| Formula | System | Theory | Remark | E$_t$ − E$_v$ (0/-1), Si [eV] | Separation of the Si conduction-band bottom from the 0/-1 charge-state transition level, E$_{CBM}$ − ε [eV] | (0/-1) charge transition level above the VBM of amorphous SiO$_2$ [eV] | Thermodynamic transition level (0/-1), energy below the conduction band minimum of amorphous SiO$_2$ [eV] |
|---|---|---|---|---|---|---|---|
| H interstitial near the SiO$_2$/Si(001) interface (model 2) | 0.1 Å into the Si from interface 2, bonded to 2 Si at charge +1, bonded to 1 Si at charge -1 | HSE06 hybrid DFT | one site in one model; one charge is only metastable; this method missed its lab check | 1.17 | -0.04 | 4.90 | 2.57 |